When ScAg5As (P4/mmm) is calculated with MACE-MPA-0 (machine-learned potential), the shear modulus (VRH average) is 17.77 GPa, the Hill Young's modulus EH is 49.10 GPa, the c11 is 83.00 GPa, the c12 is 58.97 GPa, the c13 is 63.03 GPa and the c33 is 88.20 GPa.
We ran PET-OMat-S (machine-learned potential) on WC2 (R-3m) and found that its formation energy from the elements is 1.00 eV/atom.
We ran SevenNet-0 (machine-learned potential) on La2Ag3Ni (Pmm2) and found that its formation energy from the elements is -0.27 eV/atom.
When Rb2NaTa3S9 (P-3m1) is calculated with SevenNet-0 (machine-learned potential), the bulk modulus K is 71 GPa.
We ran SevenNet-0 (machine-learned potential) on Hf5C4Se (R-3m) and found that its bulk modulus K is 210 GPa.
When ScIn2SiO2 (C2/c) (at 1 GPa) is calculated with SOGGA11, the cell volume per atom is 18.5 Å³/atom.
When pyrite-type GeN2 (uniaxially strained by -1% along [111]) is calculated with HSE06, the calculated E_gap is 4.10 eV.
We ran PBEsol on Hf2Mn3Fe (R-3m) and found that its DOS within ~0.2 eV of EF is 0.955 states/eV per atom, its spin polarization near the Fermi level is 7.05 %, its maximum local spin moment is 1.465 Bohr magnetons, its magnetocrystalline anisotropy energy (MAE, easy axis positive) is -0.244 meV per atom, its magnetocrystalline anisotropy energy per unit volume (positive values favor an easy axis) is -2.894 MJ/m³ and its orbital contribution to the magnetic moment of the most magnetic element is 0.053 Bohr magnetons.
When MnHfF6 (Fm-3m) (spins tetrahedral) is calculated with HSE06, the maximum local spin moment is 4.667 Bohr magnetons and the energy difference ΔE with respect to the FM-initialised solution is -1.292 meV per Mn atom.
We ran r2SCAN on Ni9AuSn2 (P4/mmm) and found that its formation energy from the elements is -0.04 eV/atom.
When Mn2C (P63/mmc) is calculated with r2SCAN, the D_calc is 7.769 g/cm³, the mean NN distance is 1.962 Å, the a is 2.599 Å, the c lattice constant is 8.908 Å and the average distance from the C site to its 6 nearest neighbors is 1.962 Å.
When Sr6FeCoC8 (P-1) (in the Ba6FeCoC8 lattice) is calculated with HSE06, the magnetic moment per atom is 0.05 μB/atom.
We ran PET-OMAD-S (machine-learned potential) on Ag2HgSiS3Te (Cm) and found that its cell volume per atom is 23.4 Å³/atom.
When Co2PtNi4 (Imm2) is calculated with HSE06, the DOS within ~0.2 eV of EF is 0.315 states/eV per atom, the spin polarization near the Fermi level is -30.82 % and the maximum local spin moment is 2.224 Bohr magnetons.
When Cr3HfCN3 (P4/mmm) is calculated with rVV10, the magnetic moment per atom is 0.97 μB/atom.
We ran PET-OMat-S (machine-learned potential) on InSiP (R3m) and found that its shear modulus (VRH average) is 37.39 GPa, its Hill Young's modulus EH is 94.08 GPa, its c11 is 114.0 GPa, its c12 is 41.86 GPa, its c13 is 32.92 GPa and its c33 is 141.3 GPa.